| compound | case | method | remark | result |
|---|---|---|---|---|
| reaction CH₂NCCH* + O* → CHCNCH* + OH* on the Ru(101̄1) surface | - | harmonic transition-state theory on RPBE//rev-vdW-DF2 | - | 200 °C forward rate constant per site at unit coverages, log10(k/s⁻¹) -5.9; 300 °C forward rate constant per site at unit coverages, log10(k/s⁻¹) -2.4; 400 °C forward rate constant per site at unit coverages, log10(k/s⁻¹) 0.0; base-10 logarithm of the per-site reverse rate constant in s⁻¹ at 300 °C and unit coverages 3.3 |
| reaction Mo(cyclo[C(CHCH3)CHCHCHCHCH])(PhEt)* → Mo(PhEt)* + cyclo[C(CHCH3)CHCHCHCHCH]* on Mo(111) | PhEt: ethylbenzene | harmonic transition-state theory on rev-vdW-DF2 | this method missed its lab check on barriers; the barrier may be too low, as DFT didn't follow the whole path | log10 of the rate constant of the forward reaction in s⁻¹ at 200 °C 7.7; log10 of the rate constant of the forward reaction in s⁻¹ at 300 °C 8.6; log10 of the rate constant of the forward reaction in s⁻¹ at 400 °C 9.2; base-10 logarithm of the per-site reverse rate constant in s⁻¹ at 300 °C and unit coverages 6.7 |